First-principles data

Task: estimate the HSE06 hybrid DFT result for Cs2Na2OAt2 (#139) (remark: doubtful).
Answer: harmonic mean of the directional hole effective masses 2.380 m_0

Task: estimate the rMS-RPBEl result for CsTlTaSI5 (#44) (remark: doubtful: it relaxed to a cell whose proportions differ from the given one's by over 8%).
Answer: harmonic mean of the directional hole effective masses 2.575 m_0

Task: estimate the r2SCAN+D3(BJ) result for MgGa2Se4 (magnesium gallium selenide) (#166).
Answer: harmonic mean of the directional hole effective masses 0.700 m_0

Task: estimate the r2SCAN meta-GGA result for InAl4N5 (R-3m).
Answer: harmonic mean of the directional hole effective masses 0.829 m_0